{"formula": "a free-standing (101) film of 8 cation layers cut from polar orthorhombic (Pca21) ZrO2", "case": "polar axis c, in-plane lattice relaxed, with areas as cut, with 1 × (OH⁻ added on the positive face and H⁺ added on the negative face) per 37 Å² cell", "xc": "LDA on r²SCAN+rVV10 geometries", "remark": "not checked against measurements; rough, as the bare film leaves this phase", "E(products) − E(reactants) per pair of charges put on the faces when the bare slab takes up H2O [eV]": -3.259}
{"formula": "polar o-phase (Pca21) Hf0.5Zr0.5O2 (011) film with 8 layers of metal ions and vacuum on both sides", "case": "polarization along the c axis, alternating Hf/Zr layers, OH⁻ added to the positive side and H⁺ to the negative side, 2 of each per 37 Å² surface cell", "xc": "HSE06 on r²SCAN+rVV10 geometries", "remark": "not checked against measurements; includes the effect of the field from its faces' net charge; rough, as the bare film leaves this phase", "E(products) − E(reactants) per pair of charges put on the faces when the bare slab takes up H2O [eV]": -0.416}
{"formula": "polar o-phase (Pca21) HfO2 (001) film with 6 layers of metal ions and vacuum on both sides", "case": "26 Å² surface cell, each face with 2 O replaced at 2 F per O, polar along [001], faces identified by polarization as cut", "xc": "r²SCAN on r²SCAN+rVV10 geometries", "remark": "not checked against measurements; the film left that phase as it relaxed, and what it became depends on the search; rough, as the bare film leaves this phase", "reaction energy relative to the bare film per O replaced by 2 F, consuming HF and releasing H2O (negative if favorable) [eV]": -2.610}